Simulation summary

YBr₂(NH₂) → YBr₂ + NH₂ (gas phase)
functional: CCSD(T)//ωB97X-D3(BJ)
remark: not checked against measurements
bond dissociation energy at 0 K: 4.38 eV

the aqueous cleavage of the Si-N bond of Si(OH)3-NHSi(CH3)3 (a cluster model of SiCN) by F⁻, 3 further explicit waters, etchant at 1 mol/L, associative path
functional: LC-ωPBE-D3(BJ)/SMD//B3LYP-D4
remark: this method missed its lab check
Gibbs energy of the reactant complex relative to the separated reactants (25 °C): 21.3 kJ/mol
Gibbs energy of the first intermediate relative to the separated reactants (adduct, 25 °C): 50.5 kJ/mol
Gibbs energy of the second transition state relative to the separated reactants (H transfer, 25 °C): 73.3 kJ/mol
Gibbs energy of the second intermediate relative to the separated reactants (adduct, 25 °C): 57.2 kJ/mol
Gibbs energy of the third transition state relative to the separated reactants (H transfer, 25 °C): 56.6 kJ/mol
Gibbs energy of the third intermediate relative to the separated reactants (adduct, 25 °C): 44.3 kJ/mol

4H-silicon carbide, O_C–O_C, 4H polytype, charge -1, spin 1/2, on the hexagonal site of C and the hexagonal site of C, about C1 symmetry, nucleus: O with 3 Si at 1.67 to 1.92 Å, part of the defect, 1.86 Å from the atom with the most spin
functional: DFT-HSE06
net p spin on the atom (in its PAW sphere): 0.017 electrons

low-density non-crystalline InGaZnO₄ (mass density 5.24 g/cm³), O atom (bonded to 2 In, 1 Ga and 1 Zn; to 1 In, 1 Ga and 1 Zn without the defect; 2.62 Å from the defect) at interstitial H (charge -1; as H on metal; nearest metals Ga at 1.5 Å, Ga at 2.8 Å, Zn at 3.0 Å, Ga at 3.1 Å and Zn at 3.7 Å)
functional: DFT-r2SCAN
remark: such values missed their lab check; a learned potential made the glass; usually not the lowest form at this charge
quadrupole coupling C_Q of ¹⁷O: 0.88 MHz
field-gradient asymmetry η: 0.55

the reaction Al(N(CH3)2)2(acac)* → Al(N(CH3)2)(acac)* + N(CH3)2* on Al-terminated θ-CuAl2(001), acac: acetylacetonate
functional: RPBE//rev-vdW-DF2
activation barrier from the adsorbed reactant: 0.59 eV
energy of the transition state relative to the gas-phase reactant: -0.04 eV

zinc oxide (ZnO), N_O defect, charge 0, spin 1/2, about Cs symmetry, nucleus: Zn with 3 O at 1.95 to 1.99 Å and 1 N at 1.98 Å, 1.98 Å from the atom with the most spin, mean of 2 alike
functional: DFT-HSE06
remark: its structure isn't quite that of the measured centre
quadrupole coupling eQVzz/h of ⁶⁷Zn: 5.90 MHz
field-gradient asymmetry η: 0.50
net spin on the atom (in its Voronoi cell): 0.033 electrons
net p spin on the atom (in its PAW sphere): 0.009 electrons
net d spin on the atom (in its PAW sphere): 0.025 electrons

an isolated pair of neutral Sn and Hf atoms, lowest electronic state found, relative to the separate atoms
functional: scalar-relativistic r2SCAN
remark: not checked against measurements; lacks spin-orbit coupling, which matters here
interaction energy (1.1 Å apart): 176.6 eV
interaction energy (1.2 Å apart): 116.7 eV
interaction energy (1.3 Å apart): 77.25 eV
interaction energy (1.4 Å apart): 51.05 eV
interaction energy (1.5 Å apart): 33.68 eV
interaction energy (1.6 Å apart): 22.00 eV

bcc Mo(110) with an ordered adlayer of one H atom per primitive surface cell, 1×1 surface unit cell
functional: r2SCAN + Boltzmann transport
remark: this method missed its lab check; the layer's order was imposed; the layer has no moiré or disorder to scatter from
diffuseness 1 - p of electron scattering (share of drift momentum lost, 0 if specular): 0.102
added resistivity times thickness per surface of a thick film (averaged over current directions): 1.07 μΩ cm nm
added resistivity times thickness per surface of a thick film (current along [001]): 1.07 μΩ cm nm
added resistivity times thickness per surface of a thick film (current along [1-10]): 1.07 μΩ cm nm

bare monoclinic HfO₂(001) substrate, ordered monolayer of the phosphonic acid C18H39O3P (R-PO(OH)2 → RPO3H* + H*, R = octadecyl, H* on a surface anion), 3.79 molecules/nm², 1 per cell
functional: rev-vdW-DF2
remark: this kind of calculation missed its lab check; such tilts were far too large
tilt of the tails from the surface normal: 48 degrees

amorphous SiO2 with 4.1 OH per nm², etch step (*O)3SiF + HF(g) → (*O)2SiF2 + *OH (HF breaking the Si-O back bond), at a site where one Si atom starts bonded to F at 1.59, O at 1.60, O at 1.63, O at 1.63 Å, 1.45 nm² cell
functional: r2SCAN+rVV10
remark: not checked against measurements; one patch of a glass that a learned potential made; one site of one small amorphous model; the reference surface relaxed to a lower form; the surface is metastable, as it has a lower form
adsorption energy before reaction (negative if bound): -0.58 eV
reaction energy (from the separated reactants to the product): -1.13 eV
reaction energy (from the separated reactants to the product, at the best site found): -1.66 eV

CH₃NH* → CH₂NH* + H* on N/Ti-terminated TiN(100)
functional: harmonic transition-state theory on rev-vdW-DF2
remark: this method missed its lab check on barriers
log10 of the forward rate constant in s⁻¹ (200 °C): 2.4
log10 of the forward rate constant in s⁻¹ (300 °C): 4.1
log10 of the forward rate constant in s⁻¹ (400 °C): 5.2
log10 of the backward rate constant in s⁻¹ (300 °C, per site at unit coverages): 12.6

hexafluorobutadiene adsorbed on a free monolayer of MoS2, coverage 0.72 per nm², intact
functional: HSE06-D3//r2SCAN+rVV10
remark: not checked against measurements
adsorption energy (negative if bound): -0.48 eV

rupture of the Si–N linkage upon HF₂⁻ attack on Si(NH₂)₂(OH)–N(SiH₃)₂ (a molecular model of silicon nitride) in aqueous media, associative pathway, 3 additional explicit waters, etchant concentration 1 mol/L
functional: ωB97M-V/C-PCM//B3LYP-D4
remark: this method missed its lab check; the change with temperature is unreliable; probably overstates the barrier, as another protonated group would leave first; ωB97M-V's Si-N barriers are far below those from measured etch rates
log10 of the Eyring rate per bond in s⁻¹ (80 °C, 1 mol/L of etchant): 2.6

gas-phase electron-impact dissociative ionization TaOI + e⁻ → O⁺ + TaI + 2e⁻
functional: PBE0-D3(BJ)//ωB97X-D3(BJ)
remark: not checked against measurements; a ground state's spin is unsure
thermochemical threshold energy at 0 K: 21.95 eV

water attack on cluster-modeled SiGe (Ge(GeH₃)₂(OH)-SiH₃) with Ge-Si bond rupture in aqueous solution, in pure water, 3 extra waters treated explicitly, direct reaction without adduct formation, not the most favorable pathway found
functional: r2SCAN-D4/SMD//B3LYP-D4
remark: this method missed its lab check; rough, as a constrained structure stands in for a saddle; ωB97M-V's barriers for Ge and SiGe are far above those from measured etch rates
Gibbs energy barrier at 25 °C (largest rise from the reactants or any minimum reached first): 158.4 kJ/mol

SiClI₃ adspecies on the Si termination of C54 TiSi₂(111)
functional: detailed balance with unit sticking on optB88-vdW//rev-vdW-DF2
remark: the same calculation in rev-vdW-DF2 missed its lab check on binding energies
log10 of the desorption rate constant in s⁻¹ (200 °C): 9.3
log10 of the desorption rate constant in s⁻¹ (300 °C): 10.6
log10 of the desorption rate constant in s⁻¹ (400 °C): 11.5